formula	case	theory	remark	nuclear quadrupole coupling constant C_Q of ¹⁷O [MHz]
non-crystalline InGaZnO₄ formed by cooling at 3 kelvin per picosecond	O atom (bonded to 2 Ga and 1 Zn; 2.79 Å from the defect) at an O vacancy holding two H (charge 0; as two H on metals; the missing O was bonded to 1 In, 1 Ga and 2 Zn; nearest metals Ga at 1.9 Å, Zn at 2.2 Å, In at 2.4 Å, Zn at 2.5 Å and Ga at 3.5 Å)	HSE06 on r2SCAN geometries	such values missed their lab check; a learned potential made the glass	4.89